crystal & symmetry & case & functional & remark & E_surf [J m⁻²] & experiment \\
\hline
CrAsTe & Pca21 & (100) surface, 12.6 Å film & HSE06 & - & 0.69 & - \\
Cu5Ni4Co(100) & C2/m & thickness t = 12.4 Å & PET-OMat-S (machine-learned potential) & - & 2.06 & - \\
double perovskite barium holmium niobate(110) & - & thickness t = 5.9 Å & PBEsol & - & 1.19 & - \\
Gd2S3-type yttrium sesquioxide(001) & - & thickness t = 12.8 Å & r2SCAN & - & 2.02 & Y2O3 (cubic, Ia-3): mean surface energy = 1.66 J/m² (surface enthalpy) \\
AlScGe(100) & C2/m & thickness t = 8.2 Å & r2SCAN & - & 0.99 & - \\
RhTaSi(001) & Pnma & thickness t = 10.9 Å & BEEF-vdW & doubtful: it includes the strain energy of another functional's geometry & 2.92 & - \\
La2OSe2(100) & Cmc21 & thickness t = 8.3 Å & vdW-DF3-opt2 & doubtful: it includes the strain energy of another functional's geometry & 0.96 & - \\
Sc6Sb5Te(010) & C2/m & thickness t = 18.5 Å & HSE06 & doubtful: it includes the strain energy of another functional's geometry & 1.19 & - \\
Ti4AuC2Sb & P-6m2 & (11-20) surface, 4.7 Å film & PET-OMat-S (machine-learned potential) & - & 1.78 & - \\
Al2PAs(100) & Pca21 & thickness t = 13.6 Å & SCAN & doubtful: it includes the strain energy of another functional's geometry & 0.73 & - \\
NiRhP(100) & P4/nmm & thickness t = 3.5 Å & MACE-MPA-0 (machine-learned potential) & - & 1.47 & - \\
NbMoCr2C2 & P4mm & (110) surface, 4.3 Å film & PBEsol & - & 2.24 & - \\
Zn2OS & I-42d & (110) surface, 7.0 Å film & r²SCAN+rVV10 & - & 0.87 & - \\
OsBaF6(11-20) & R-3m & thickness t = 11.3 Å & r2SCAN & - & 0.26 & - \\
ThCrS3 & Pnma & (001) surface, 5.8 Å film & PBEsol & not the ground state & 0.70 & - \\
Na2KSb(110) & Fm-3m & thickness t = 5.4 Å & vdW-DF-cx & doubtful: it includes the strain energy of another functional's geometry & 0.43 & - \\
Zr5C4N & Immm & (010) surface, 4.6 Å film & HSE06 & doubtful: it includes the strain energy of another functional's geometry & 1.80 & - \\
ZnTi5Sb2(101) & I4/mcm & thickness t = 9.2 Å & r²SCAN+SOC & doubtful: it includes the strain energy of another functional's geometry & 1.62 & - \\
BiMoO4(010) & Pnc2 & thickness t = 5.4 Å & PET-OMat-S (machine-learned potential) & - & 0.41 & - \\
Pd2ScMg2(11-20) & P-3m1 & thickness t = 9.0 Å & PET-OMAD-S (machine-learned potential) & - & 1.09 & - \\
GaZn2Ti3(110) & P4/mmm & thickness t = 7.9 Å & SevenNet-l3i5 (machine-learned potential) & - & 1.35 & - \\
Zn3S2Te(100) & Imm2 & thickness t = 9.9 Å & PBEsol & - & 0.38 & - \\
ZnV2N(11-20) & R-3m & thickness t = 4.3 Å & optB88-vdW & doubtful: it includes the strain energy of another functional's geometry & 2.59 & - \\
GaGe2Bi(110) & I-42d & thickness t = 4.2 Å & HSEsol & doubtful: it includes the strain energy of another functional's geometry & 0.72 & - \\